Simulation summary

tetragonal potassium perruthenate (I4_1/a) by r2SCAN shifted to the HSE06 gap → long-wavelength limit of the optical refractive index n_∞ 2.06, ε_∞ 4.22, index of refraction n for 589 nm light 2.12, birefringence in the long-wavelength limit 0.058, birefringence at 589 nm 0.301, optical absorption edge at 1 μm⁻¹ (direct transitions only) 1.77 eV